Calculated properties

- V<sub>3</sub>W<sub>5</sub> [P4/mmm, no. 123], neutral vanadium antisite on the W site (next to 5 V and 9 W), 32-site supercell: r2SCAN meta-GGA mean outward shift of the defect site's first shell of neighbours -0.011 Å, largest shift of a host atom 0.022 Å
- Al<sub>6</sub>As<sub>5</sub>Sb [Pmm2, no. 25], neutral Al monovacancy (site 2 of 4), 48-site supercell: r2SCAN meta-GGA mean outward shift of the defect site's first shell of neighbours -0.092 Å, largest shift of a host atom 0.141 Å
- Ba<sub>2</sub>Pd<sub>4</sub>Sb<sub>3</sub>Sn [P-4m2, no. 115], neutral Ba monovacancy, 30-site supercell: r2SCAN meta-GGA mean outward shift of the defect site's first shell of neighbours -0.022 Å, largest shift of a host atom 0.095 Å
- SrCaGa4O8 [Imm2], neutral O vacancy (site 2 of 3), 28-atom cell: HSE06 hybrid DFT mean outward shift of the defect site's first shell of neighbours -0.401 Å, largest shift of a host atom 0.431 Å
- C<sub>5</sub>HfWZr<sub>3</sub> [R3m, no. 160], neutral Zr monovacancy (site 1 of 3), 30-site supercell: r2SCAN meta-GGA mean outward shift of the defect site's first shell of neighbours 0.126 Å, largest shift of a host atom 0.136 Å
- Mg<sub>3</sub>O<sub>4</sub>V [Pm-3m, no. 221], neutral vanadium antisite on the Mg site, 32-site supercell: r2SCAN meta-GGA mean outward shift of the defect site's first shell of neighbours 0.040 Å, largest shift of a host atom 0.057 Å
- CuHg<sub>2</sub>InSe<sub>4</sub> [Cm, no. 8], neutral In monovacancy, 32-site supercell: r2SCAN meta-GGA mean outward shift of the defect site's first shell of neighbours -0.133 Å, largest shift of a host atom 0.374 Å
- Zr3MoRh2 [P4/mmm], neutral Mo-on-Zr antisite (8-fold site), 24-atom cell: r2SCAN meta-GGA mean outward shift of the defect site's first shell of neighbours -0.004 Å, largest shift of a host atom 0.120 Å
- As<sub>2</sub>Cd [Pna2<sub>1</sub>, no. 33], neutral Cd monovacancy, 24-site supercell: r2SCAN meta-GGA mean outward shift of the defect site's first shell of neighbours -0.193 Å, largest shift of a host atom 0.277 Å
- GeSi3C3Sn [Pm], neutral Ge vacancy, 32-atom cell: r2SCAN meta-GGA mean outward shift of the defect site's first shell of neighbours -0.183 Å, largest shift of a host atom 0.406 Å
- BaYMnS4 [P21/m], neutral Y-on-Mn antisite, 28-atom cell: r2SCAN meta-GGA mean outward shift of the defect site's first shell of neighbours 0.249 Å, largest shift of a host atom 0.918 Å
- As<sub>2</sub>FeO [Pmc2<sub>1</sub>, no. 26], neutral As monovacancy (4-fold site), 32-site supercell: r2SCAN+rVV10 mean outward shift of the defect site's first shell of neighbours 0.344 Å, largest shift of a host atom 0.858 Å
- Ru3Pt2 [I4/mmm], neutral Pt vacancy, 25-atom cell: r2SCAN meta-GGA mean outward shift of the defect site's first shell of neighbours -0.034 Å, largest shift of a host atom 0.082 Å
- F<sub>5</sub>LaZn [C2/c, no. 15], neutral Zn monovacancy, 28-site supercell: HSE06 hybrid DFT mean outward shift of the defect site's first shell of neighbours 0.203 Å, largest shift of a host atom 1.099 Å
- Al<sub>4</sub>BaSe<sub>7</sub> [Pc, no. 7], neutral Al monovacancy (site 1 of 4), 24-site supercell: HSE06 hybrid DFT mean outward shift of the defect site's first shell of neighbours -0.332 Å, largest shift of a host atom 1.284 Å
- Cd5ZnS6 [Pm], neutral S vacancy (site 2 of 6), 24-atom cell: r2SCAN meta-GGA mean outward shift of the defect site's first shell of neighbours -0.264 Å, largest shift of a host atom 0.625 Å
- B<sub>2</sub>Cr [P6<sub>3</sub>/mmc, no. 194], neutral B monovacancy (site 1 of 3), 48-site supercell: r2SCAN meta-GGA mean outward shift of the defect site's first shell of neighbours -0.089 Å, largest shift of a host atom 0.089 Å
- Ga<sub>2</sub>NP [P-4m2, no. 115], neutral N monovacancy, 32-site supercell: r2SCAN meta-GGA mean outward shift of the defect site's first shell of neighbours -0.005 Å, largest shift of a host atom 0.095 Å
- La2Pt8P [Cm], neutral La vacancy, 33-atom cell: r2SCAN meta-GGA mean outward shift of the defect site's first shell of neighbours -0.016 Å, largest shift of a host atom 0.118 Å
- Mg<sub>4</sub>MnN<sub>8</sub>Ta<sub>3</sub> [R-3m, no. 166], neutral Mn antisite on the Ta site, 32-site supercell: r2SCAN meta-GGA mean outward shift of the defect site's first shell of neighbours 0.023 Å, largest shift of a host atom 0.059 Å
- CaMg6Y [P4/mmm], neutral Y-on-Ca antisite, 32-atom cell: r2SCAN meta-GGA mean outward shift of the defect site's first shell of neighbours -0.036 Å, largest shift of a host atom 0.039 Å
- Ga6AlSb7 [P1], neutral Ga vacancy (site 4 of 6), 28-atom cell: r2SCAN meta-GGA mean outward shift of the defect site's first shell of neighbours -0.248 Å, largest shift of a host atom 0.295 Å
- Ga<sub>2</sub>NiPtSr [P4/nmm, no. 129], neutral Ga monovacancy (4-fold site), 30-site supercell: r2SCAN meta-GGA mean outward shift of the defect site's first shell of neighbours 0.073 Å, largest shift of a host atom 0.084 Å
- Zr8ZnN4 [P-1], neutral Zr vacancy (site 1 of 2), 26-atom cell: r2SCAN meta-GGA mean outward shift of the defect site's first shell of neighbours 0.017 Å, largest shift of a host atom 0.118 Å
- Co<sub>7</sub>Mn [P4/mmm, no. 123], neutral Mn monovacancy, 32-site supercell: DFT (PBEsol) (remark: doubtful) mean outward shift of the defect site's first shell of neighbours -0.026 Å, largest shift of a host atom 0.028 Å
- ZnBi2MnO6 [R3], neutral Zn-on-Bi antisite (site 1 of 2), 30-atom cell: HSE06 hybrid DFT mean outward shift of the defect site's first shell of neighbours -0.130 Å, largest shift of a host atom 0.348 Å
- KNdO<sub>8</sub>W<sub>2</sub> [C2/m, no. 12], neutral O monovacancy (site 4 of 5), 24-site supercell: DFT (PBEsol) mean outward shift of the defect site's first shell of neighbours 0.306 Å, largest shift of a host atom 0.381 Å
- In5GaNAs5 [P1], neutral Ga-on-In antisite (site 5 of 5), 24-atom cell: r2SCAN meta-GGA mean outward shift of the defect site's first shell of neighbours -0.126 Å, largest shift of a host atom 0.163 Å
- AsGa<sub>6</sub>P<sub>3</sub>Sb<sub>2</sub> [P3m1, no. 156], neutral Ga monovacancy (site 1 of 6), 36-site supercell: r2SCAN meta-GGA mean outward shift of the defect site's first shell of neighbours -0.251 Å, largest shift of a host atom 0.394 Å
- In<sub>2</sub>N<sub>2</sub>Sr [P6<sub>3</sub>/mmc, no. 194], neutral In monovacancy, 40-site supercell: r2SCAN meta-GGA mean outward shift of the defect site's first shell of neighbours 0.148 Å, largest shift of a host atom 0.231 Å
- InPdTiZr [P4mm, no. 99], neutral Zr antisite on the In site, 32-site supercell: r2SCAN meta-GGA mean outward shift of the defect site's first shell of neighbours -0.010 Å, largest shift of a host atom 0.162 Å
- Pb<sub>7</sub>S<sub>2</sub>Se<sub>2</sub>Te<sub>3</sub> [P-1, no. 2], neutral Pb monovacancy (next to 2 Se and 4 Te), 28-site supercell: r2SCAN meta-GGA mean outward shift of the defect site's first shell of neighbours 0.026 Å, largest shift of a host atom 0.238 Å